ordered Zr0.5Ti0.5Zn2 [F-43m, cubic] / PBEsol / bulk modulus B: 119 GPa
HfNb2N [P4/nmm] / MACE-MPA-0 (machine-learned potential) / bulk modulus B: 212 GPa